{"compound": "cubic LiRu2Si", "space_group": "Fm-3m, no. 225", "method": "isotropic Eliashberg theory in PBEsol", "T_c (isotropic Migdal–Eliashberg) [K]": 4.4}
{"compound": "Ni6SiAs", "space_group": "Cmcm", "method": "isotropic Eliashberg theory in r2SCAN", "T_c (isotropic Migdal–Eliashberg) [K]": 0.0}